{"formula": "Sr3Al2O6", "sg": "I4/mmm", "case": "(101) surface, 11.0 Å film", "xc": "TASK", "remark": "doubtful", "calculated band gap [eV]": 3.97, "experiment": "bulk Sr3Al2O6 (Pa-3): band gap = 6.3 eV"}